Computed values

At the HSE06 hybrid DFT level, F on O's site in anatase TiO2 (space group I41/amd) shows a nearest-neighbor F-Ti distance (charge state +1) of 2.07 Å and a fluorine displacement from the lattice site in the +1 charge state of 0.10 Å.